First-principles data

rutile GeO2 (P42/mnm) with W on 6.25% of the Ge sites (2.2×10²¹ cm⁻³), periodic array of neutral dopants, at the undoped r2SCAN lattice, site symmetry mmm, no spin-orbit coupling | TASK on r2SCAN geometries (remark: not checked against measurements; another form is close in energy, and other methods may prefer it) | calculated mean energy of the lowest majority-channel W d in-gap level relative to the valence band top 1.99 eV | calculated bottom of the lowest majority-spin W d level in the gap (above the valence band edge) 1.89 eV | calculated E_top of the lowest majority-spin W d gap level, E − E_VBM 2.06 eV | occupancy of the lowest-energy majority-spin W d level within the gap 100 % | share on W of the lowest majority-spin W d level in the gap 78 %